First-principles data

Calculations on the reaction O-Cu(dmap)* + H2O → O-Cu(OH)* + Hdmap (co-reactant's ligand exchange; following O-H* + Cu(dmap)2 → O-Cu(dmap)* + Hdmap; the grafted Cu is bonded to one O and one OH of the surface; dmap = 1-dimethylamino-2-propoxo) on hydroxylated α-cristobalite SiO$_{2}$(101) with 4.9 single silanols per nm² (surface supercell of 1.63 nm²) with RPBE//r2SCAN+rVV10 (remark: not checked against measurements; the reference surface relaxed to a lower form) yield an adsorption energy before reaction (negative if bound) of -0.38 eV, a reaction energy (from the separated reactants to the separated products) of 0.58 eV, a reaction energy (from the separated reactants to the adsorbed products, before desorption) of 0.04 eV and a desorption energy of the gaseous product of 0.54 eV.